Simulation summary

Crystal, Case, Functional, Remark, Arrhenius activation energy for desorption of the gaseous product at 250 °C [eV], log10(k_des/s⁻¹) of the gaseous product at 250 °C
amorphous SiO2 with 4.1 OH per nm², "reaction OH* + ethanedithiol → C2H5S2* + H2O (ethanedithiol = 1,2-ethanedithiol), 1.45 nm² cell, gas at 10 Pa", transition-state theory on rev-vdW-DF2//r²SCAN+rVV10, not checked against measurements; one patch of a glass that a learned potential made; the slab has a lower form, 0.54, 10.9